When InBaBO3F2 in P-62c is calculated with PBEsol, the bulk modulus K is 68 GPa.
When MgGeO3 in C2/m (+3% biaxial strain in the (001) plane, other dimensions held) is calculated with PBEsol (remark: doubtful), the hole effective mass mh* harmonically averaged over directions is 2.829 mₑ.